Computed values

According to r2SCAN meta-GGA, Sc4Al3Sn (space group Pmm2, No. 25) has a resistivity times mean free path along worst axis of 27.5 ×10⁻¹⁶ Ω m².
According to r2SCAN meta-GGA, CaYGa2 (space group Amm2) has a resistivity times mean free path along worst axis of 115 ×10⁻¹⁶ Ω m².
According to r2SCAN meta-GGA, La3NiGa3 (space group C2/m, No. 12) has a resistivity times mean free path along worst axis of 33.1 ×10⁻¹⁶ Ω m².
According to r2SCAN meta-GGA, Ca2GaN (space group Cmcm, No. 63) has a resistivity times mean free path along worst axis of 119 ×10⁻¹⁶ Ω m².
According to r2SCAN meta-GGA, Mg2Au6Al (space group P4_2/mnm, No. 136) has a resistivity times mean free path along worst axis of 18.3 ×10⁻¹⁶ Ω m².
At the r2SCAN meta-GGA level, Cu2PtGa (space group P4/mmm, No. 123) shows a resistivity times mean free path along worst axis of 9.69 ×10⁻¹⁶ Ω m².
According to r2SCAN meta-GGA, Ca4RhCu3 (space group Pmm2, No. 25) has a resistivity times mean free path along worst axis of 31.6 ×10⁻¹⁶ Ω m².
At the r2SCAN meta-GGA level, Y3SiO (space group Pnma, No. 62) shows a resistivity times mean free path along worst axis of 82.4 ×10⁻¹⁶ Ω m² and a spin polarisation of current of 66 %.
According to r2SCAN meta-GGA, CrFe6Al5 (space group Cmmm, No. 65) has a resistivity times mean free path along worst axis of 68.1 ×10⁻¹⁶ Ω m².
According to r2SCAN meta-GGA, WPd14Cu (space group P4/mmm) has a resistivity times mean free path along worst axis of 14.5 ×10⁻¹⁶ Ω m².
At the r2SCAN meta-GGA level, Ti3IrC (space group Imma) shows a resistivity times mean free path along worst axis of 14.7 ×10⁻¹⁶ Ω m².
At the r2SCAN meta-GGA level, Ba2MgPt4Ge3 (space group P-4m2) shows a resistivity times mean free path along worst axis of 22.4 ×10⁻¹⁶ Ω m².
At the r2SCAN meta-GGA level, Ni6AlGe (space group P4/mmm) shows a resistivity times mean free path along worst axis of 17.8 ×10⁻¹⁶ Ω m² and a spin polarisation of current of 4 %.
At the r2SCAN meta-GGA level, SrRu2Zn2B (space group P4/mmm) shows a resistivity times mean free path along worst axis of 18.6 ×10⁻¹⁶ Ω m² and a spin polarisation of current of -11 %.
According to r2SCAN meta-GGA, La2PtZn4Ga3 (space group P-4m2, No. 115) has a resistivity times mean free path along worst axis of 16.9 ×10⁻¹⁶ Ω m².
At the r2SCAN meta-GGA level, La3Ir2Sn4 (space group C2/m, No. 12) shows a resistivity times mean free path along worst axis of 52.0 ×10⁻¹⁶ Ω m².